Q: What does the study of adsorption in HSE06 (starting from r²SCAN's structures) give for the (123) surface of Ca3Au4Ga7 (Immm)?
A: The HSE06-calculated hydrogen adsorption energy ΔE_H is -0.191 eV, the adsorption energy E_ads of CO calculated with the HSE06 hybrid functional is -0.35 eV and the HSE06 adsorption energy difference E_ads(H) − E_ads(CO) is 0.16 eV.

Task: estimate the DFT (r2SCAN) result for OsEuNaH₆ (F4̄3m).
Answer: calculated energy gap 0.00 eV

Task: estimate the DFT (r2SCAN) result for ZrCu₂Ba₂S₅ (C2/m).
Answer: elongation of the equilibrium morphology 1.73, flatness of the equilibrium crystal habit 1.14, area fraction of the dominant facet family in the Wulff shape 53 %, surface energy weighted by Wulff facet area fractions 0.41 J/m², formation energy of a 5 nm nanoparticle -1.599 eV per atom and Wulff shape sphericity Ψ 0.82

Task: estimate the r²SCAN+rVV10 result for Ru₂YSiC (Cmcm).
Answer: bulk modulus B_0 200 GPa